Simulation summary

- BN (F-43m), S on N's site next to a vacancy of N, charge +1, spin 1/2, about Cs symmetry, nucleus: B with 3 N at 1.50 to 1.55 Å, with the most spin, mean of 2 alike: hybrid DFT (HSE06) (remark: a lower, rearranged state exists; in a test radical the isotropic part was over 25% off the all-electron value) ¹¹B Fermi contact term A_iso 98.1 MHz, b(¹¹B) (A∥ = a + 2b) 16.9 MHz